{"compound": "Mo(110) slab with a p(2×1) array of O adatoms in threefold-coordinated hollows (½ monolayer)", "system": "C atom (bonded to 3 H and N; one of 4 alike) of intact adsorbed SiMe2(NMe2)2, at a coverage of 0.89/nm²", "method": "RPBE ΔSCF on r2SCAN+rVV10 geometries", "remark": "its lab check passed, but had no case like this", "binding energy E_b of the carbon 1s level with respect to the Fermi energy after calibration to one experimental line [eV]": 285.32}
{"compound": "amorphous SiO2 with 4.1 Si-CH3 per nm²", "system": "C atom (in C5H8O2; bonded to O and 3 C; C-O 1.42 Å, C-C 1.49 to 1.52 Å) of reacted acetylacetone (enol) (turned into C6H11O2 (with CH3 from the slab, on Si)), coverage 0.69 per nm²", "method": "r2SCAN ΔSCF on r2SCAN+rVV10 geometries", "remark": "its lab check passed, but had no case like this; one small patch, and a learned potential made the glass; other products may be lower", "C 1s core-level binding energy (CLBE, from the surface's pre-adsorption vacuum level, aligned to one measured peak) [eV]": 291.36}
{"compound": "clean (0001) surface of ruthenium", "system": "C atom (in CH3; bonded to 3 H, and to 3 Ru of the surface; one of 2 alike) of reacted GaMe3 (split into CH3Ga (on Ru) and 2 × CH3 (on Ru)), at a coverage of 0.99/nm²", "method": "RPBE ΔSCF on r2SCAN+rVV10 geometries", "remark": "its lab check passed, but had no case like this; other products may be lower", "binding energy E_b of the carbon 1s level with respect to the Fermi energy after calibration to one experimental line [eV]": 284.22}
{"compound": "aminated monoclinic HfO2(001), with 3.8 bridging NH2 and 3.8 bridging OH per nm²", "system": "C atom (bonded to 3 H and C) of intact adsorbed EtSH, coverage 0.95 per nm²", "method": "r2SCAN ΔSCF on r2SCAN+rVV10 geometries", "remark": "its lab check passed, but had no case like this; the surface is metastable, as it has a lower form", "C 1s core-level binding energy (CLBE, from the surface's pre-adsorption vacuum level, aligned to one measured peak) [eV]": 290.22}
{"compound": "bare (100)-oriented silicon surface with asymmetric dimers in a primitive (2×2) pattern", "system": "C atom (in CH3; bonded to 3 H, and to Si of the surface) of reacted AlMe2(OiPr) (split into C4H10AlO (on Si) and CH3 (on Si)), at a coverage of 0.85/nm²", "method": "PBEsol ΔSCF on r2SCAN+rVV10 geometries", "remark": "its lab check passed, but had no case like this; other products may be lower", "C 1s core-level binding energy (CLBE, from the surface's pre-adsorption vacuum level, aligned to one measured peak) [eV]": 289.02}